Mn2ZnN (Cmcm) | r2SCAN+DMFT at 600 K with a fixed double counting, paramagnetic | band gap of the paramagnetic state from DMFT 0.0 eV | largest instantaneous local magnetic moment along one axis from DMFT 3.17 Bohr magnetons | largest PM-state long-lived site magnetic moment along one axis calculated with DMFT 2.77 Bohr magnetons
MgAl4O7 (C2/c) | HSE06 | calculated energy gap 6.2 eV
Ga2Te5 (digallium pentatelluride) (I4/m), (110) surface | r2SCAN+rVV10 | ionization potential (IP) 5.2 eV
Ni4Au2Si7 (C2/m), (51-3) surface, no spin | r2SCAN | work function φ 4.9 eV
Hf3NbCo8 (R3m), j: 0.0, double counting: fixed, bands: r2scan, kelvin: 600 | r2SCAN+DMFT at 600 K with J = 0 eV and a fixed double counting | minimum of the magnetic-ion character at the VBM and at the CBM (DMFT, 0 if gapless or if the gap is set by a wide band) 0.00 %
Ge3P4 (P-43m) | r2SCAN+rVV10 | heat of formation 0.0 eV/atom
SrLa2Ta2N6 (I4/mmm) | r2SCAN | density 7.95 g/cc | decomposition energy (negative if stable) -9 meV atom⁻¹ | E_coh 6.46 eV/atom
Ni2Ta8O15 (C2/c) | r2SCAN | shear modulus μ 93 GPa | elastic modulus 243 GPa